formula & symmetry & case & functional & density of states N(E) averaged over approximately E$_{F}$ ± 0.4 eV [states/eV per atom] \\
\hline
tetragonal Nb$_{3}$Au$_{2}$ & I4/mmm, #139 & substitutional antimony impurity at the gold site, on 1 of 10 sublattice sites & WC & 0.623 \\
orthorhombic Sr$_{2}$Ir$_{5}$Ge$_{4}$ & Fmmm, #69 & - & PBEsol & 0.366 \\
hexagonal Zr$_{4}$C$_{3}$P & P6$_{3}$/mmc, #194 & substitutional scandium impurity at the zirconium site (6-fold site), on 1 of 24 sublattice sites & r2SCAN & 0.192 \\
hexagonal BaMg$_{6}$Ga$_{4}$ & P$\bar{6}$m2, #187 & neutral gallium-site vacancy (8-fold site), cell size N$_{atoms}$ = 33 & HSE12s & 0.291 \\
rhombohedral CaPd$_{4}$In$_{2}$Sn & R$\bar{3}$m, #166 & substitutional germanium impurity at the tin site, dopant: Ge, 14.3% & r2SCAN & 0.319 \\
orthorhombic Nb$_{5}$Si$_{2}$P & Fmmm, #69 & substitutional antimony impurity at the phosphorus site, on 1 of 4 sublattice sites & r2SCAN+SOC & 0.496 \\
orthorhombic Mg$_{2}$LaPd & Cmcm, #63 & substitutional aluminum impurity at the magnesium site, on 1 of 12 sublattice sites & r2SCAN+rVV10 & 0.517 \\
tetragonal ScZr$_{2}$Zn$_{3}$ & P4/mmm, #123 & neutral zirconium-site vacancy, cell size N$_{atoms}$ = 24 & r2SCAN+rVV10 & 0.756 \\